| crystal | space group | method | result |
|---|---|---|---|
| UHCl₆ | P1̄, #2 | r2SCAN+rVV10 | magnitude of ms(U) with SOC 0.98 Bohr magnetons; net spin magnetic moment including spin–orbit interaction 0.93 μB per formula unit |
| Rb₃CeAc₂Te₆ | C2/m, #12 | r2SCAN+rVV10 | magnitude of ms(Ce) with SOC 1.04 Bohr magnetons; net spin magnetic moment including spin–orbit interaction 0.99 μB per formula unit |
| K₅Pu₃O₁₂ | P6̄2m, #189 | r2SCAN | magnitude of ms(Pu) with SOC 1.49 Bohr magnetons; net spin magnetic moment including spin–orbit interaction 4.61 μB per formula unit |
| K₄Pa₃USe₈ | R3̄m, #166 | r2SCAN+rVV10 | magnitude of ms(Pa) with SOC 1.25 Bohr magnetons; magnitude of ms(U) with SOC 2.52 Bohr magnetons |